HSE06 run on InSbSe in Cm, no. 8 finished: calculated E_g (direct) = 1.95 eV, calculated band gap with SOC = 1.44 eV, calculated E_g^dir (with SOC) = 1.84 eV
HSE06 run on Am2Sn2O7 in Fd-3m, no. 227 finished: calculated E_g (direct) = 2.50 eV
HSE06 run on Cs2USe2Br2 in I4/mmm, no. 139 finished: calculated E_g (direct) = 2.05 eV
r2SCAN run on Am3Si6N11 in P4bm, no. 100 finished: calculated E_g (direct) = 0.41 eV, calculated band gap with SOC = 0.13 eV